First-principles data

Si (space group Fd-3m, #227), O_Si at the perfect screw dislocation, Burgers vector 1/2⟨110⟩, line along ⟨110⟩, core structure: glide set, reconstructed with a double period, one defect per 15.4 Å of line by HSE06 on r²SCAN geometries (remark: not checked against measurements) -> equilibrium charge state q at the dislocation core for EF = E_VBM + Eg/2 0.00 e, lowest-formation-energy charge state in the bulk crystal, EF at midgap 0.00 e, ε(0/-1) − E_VBM in the bulk 0.81 eV
GaAs (space group F-43m, #216), As vacancy at the As-type core of a perfect 60-degree dislocation, Burgers vector 1/2⟨110⟩, line along ⟨110⟩, glide plane (111), core structure: glide set, with a 5/7 ring and a single period, one defect per 16.0 Å of line by HSE06 on r²SCAN geometries (remark: not checked against measurements) -> equilibrium charge state q at the dislocation core for EF = E_VBM + Eg/2 -1 e, lowest-formation-energy charge state in the bulk crystal, EF at midgap 1 e, ε(+3/+1) − E_VBM in the bulk 0.08 eV, ε(+1/-1) − E_VBM in the bulk 0.80 eV, ε(-1/-3) − E_VBM in the bulk 1.13 eV